First-principles data

- ZrO2/SiO2 on Si(001), O atom (bonded to 3 Zr at 1.94 to 2.27 Å; 2.5 Å from the defect's centre; 3.4 Å into the amorphous ZrO2 from the SiO2/ZrO2 interface nearest the channel's lower face) at interstitial O (charge -2; 3.2 Å into the amorphous ZrO2 from the SiO2/ZrO2 interface nearest the channel's lower face) in a stack: HSE06 ΔSCF (remark: atoms' shifts narrowly missed their lab check; one small model of the interface; includes a wider rearrangement of the stack) O 1s binding energy shift with respect to the same atom without the defect -0.57 eV